Calculated properties

Compound	Symmetry	System	Theory	Remark	Defect formation energy [eV]
La-Ni-Cu compound LaNiCu11	#2	neutral Ni on the Cu site (next to 12 Cu, 1 La and 1 Ni), vs. pure elements, 26 atoms/cell	r2SCAN	-	0.08
NaScIn2Cl6 (sodium scandium indium chloride)	#146	neutral vacant In site (site 1 of 2), vs. pure elements, 30 atoms/cell	r²SCAN+rVV10	doubtful	1.76
SnGe13 (tin germanide)	#1	neutral Ge self-interstitial, 28-atom host supercell, Sn-rich regime	r²SCAN+rVV10	-	3.91
GaCuSiO4	#24	neutral vacant Cu site, vs. pure elements, 28 atoms/cell	MS-PBEl	doubtful: it includes the strain energy of another functional's geometry	-1.15